DFT results

When CoVBr₆ [C2/m] is calculated with r2SCAN+U+rVV10, the energy above hull is 72 meV/atom and the density is 4.43 g/cm³.